DFT results

aluminum nitride (AlN), antisite Al on the N sublattice (Al$_\text{N}$), charge -1, spin 1/2, about Cs symmetry, nucleus: Al with 4 N at 1.86 to 1.90 Å, 4.84 Å from the atom with the most spin, mean of 2 alike; HSE06; aluminum-27 nuclear quadrupole coupling eQV_zz/h 2.78 MHz; asymmetry parameter η 0.51; spin density integrated over the atom's Voronoi cell 0.007 electrons; s-orbital spin population in the atom's PAW sphere 0.001 electrons; atomic p spin population ρ$_p$ (PAW sphere) 0.003 electrons; d-orbital spin population in the atom's PAW sphere 0.002 electrons
bixbyite indium sesquioxide, substitutional Ti impurity at the In site (Ti$_\text{In}$), In site with C2 symmetry, charge state +1, free-carrier scattering neglected, defect concentration 1 × 10²⁰ cm⁻³; PBEsol (partly with r2SCAN force constants) + T-matrix and Boltzmann transport (remark: the same calculation in r2SCAN missed its lab check on dopants that give free carriers; the defect's scattering is probably a little low); average inverse relaxation time for phonon-defect scattering at 0.5 THz (force-constant change ΔK only) 0.011 ns⁻¹; average inverse relaxation time for phonon-defect scattering at 1 THz (force-constant change ΔK only) 0.18 ns⁻¹; average inverse relaxation time for phonon-defect scattering at 1.5 THz (force-constant change ΔK only) 1.0 ns⁻¹; average inverse relaxation time for phonon-defect scattering at 2 THz (force-constant change ΔK only) 4.0 ns⁻¹; average inverse relaxation time for phonon-defect scattering at 3 THz (force-constant change ΔK only) 23 ns⁻¹; average inverse relaxation time for phonon-defect scattering at 4 THz (force-constant change ΔK only) 33 ns⁻¹
SiF$_4$(ads) on IrSi(011) (b < a < c setting) with outermost Si layer; optB88-vdW//rev-vdW-DF2 (remark: the same calculation in rev-vdW-DF2 missed its lab check on binding energies); adsorption free energy in the harmonic approximation at 200 °C and 10 Pa 0.76 eV; adsorption free energy in the harmonic approximation at 300 °C and 10 Pa 0.97 eV; adsorption free energy in the harmonic approximation at 400 °C and 10 Pa 1.17 eV
CH$_3$NC(CH)O + O → CH$_3$NC(C)O + OH reaction with all species adsorbed on Ru(10-11); rev-vdW-DF2 (remark: not checked against measurements); surface reaction energy ΔE, each adsorbate in its own cell 0.18 eV